{"compound": "Pb(111)/YPO4(100) stack", "method": "r2SCAN+rVV10", "film–substrate separation [Å]": 2.50}
{"compound": "Bi(0001)/graphite-type C(0001) stack", "method": "r2SCAN+rVV10", "film–substrate separation [Å]": 3.73}
{"compound": "La(001)/YF3(010) stack", "method": "r2SCAN+rVV10", "film–substrate separation [Å]": 1.95}
{"compound": "Cr(110)/MgF2(100) stack", "method": "r2SCAN+rVV10", "film–substrate separation [Å]": 1.91}
{"compound": "RuAl(110)/MgF2(100) stack", "method": "r2SCAN+rVV10", "film–substrate separation [Å]": 2.26}
{"compound": "Al(111)/HfC(110) stack", "method": "r2SCAN+rVV10", "film–substrate separation [Å]": 1.96}
{"compound": "In(101)/tetragonal zirconia-type HfO2(001) stack", "method": "r2SCAN+rVV10", "film–substrate separation [Å]": 2.48}
{"compound": "Pd(111)/LaPO4(010) stack", "method": "r2SCAN+rVV10", "film–substrate separation [Å]": 1.94}